Computed values

We ran AM05 on MgCdPt2O6 [R3] (on the lattice of MgZnPt2O6) (remark: doubtful) and found that its ⟨ε$_∞$⟩ is 10.39 and its n$_{avg}$ (long-wavelength limit, mean over directions) is 3.224.
When ZnCdTe2 [Pmn21] is calculated with PBEsol (remark: doubtful), the ⟨ε$_∞$⟩ is 9.205 and the n$_{avg}$ (long-wavelength limit, mean over directions) is 3.034.
When Sr2HfS4 [Pbam] (-0.5% uniaxial strain along [010]) is calculated with r²SCAN+D3(BJ), the ⟨ε$_∞$⟩ is 5.396 and the n$_{avg}$ (long-wavelength limit, mean over directions) is 2.323.
We ran PBEsol on AlAs$_2$Ga$_2$P [I$\bar{4}$m2, no. 119] (+2% uniaxial strain along [100]) (remark: doubtful) and found that its ⟨ε$_∞$⟩ is 11.35 and its n$_{avg}$ (long-wavelength limit, mean over directions) is 3.369.